First-principles data

[DFT (PBEsol)] diffusion of the Al vacancy along the coincidence interface of RuAl(110) with N-terminated TiN(111), matched at 13:21 surface cells, rotated by 11.3°, TiN strained by 1.7% and -1.2% (remark: the same calculation in r2SCAN missed its lab check; an idealized interface; not relaxed in its magnetic state): ΔE_seg (reference: same defect in bulk RuAl, negative = segregation favored) = -1.75 eV
[RPBE] diffusion of the pair of substitutional Cl and a vacancy on Ru sites along the Σ9 (221)[1-10] symmetric tilt grain boundary in CsCl-type RuAl (remark: not checked against measurements): ΔE_seg (reference: same defect in bulk RuAl, negative = segregation favored) = -2.71 eV